First-principles data

crystal & symmetry & case & functional & remark & result \\
\hline
rutile GeO2 & P42/mnm & interstitial Ar & DD-RSH-CAM & the carriers may be the host's own; a lower state may be missing; this method missed its lab check & lowest value of q among the stable charge states 0.00 e \\
gaseous AlH2(iPr) & - & name: dihydrido(isopropyl)aluminium & binary-encounter-Bethe (BEB) theory on G0W0 levels//ωB97X-D3(BJ) & not checked against measurements & total electron impact ionisation cross-section at 70 eV 13.2 Å²; total electron impact ionisation cross-section at 100 eV 12.5 Å²; total electron impact ionisation cross-section at 200 eV 9.54 Å²; total electron impact ionisation cross-section at 500 eV 5.42 Å²; total electron impact ionisation cross-section at 1000 eV 3.24 Å² \\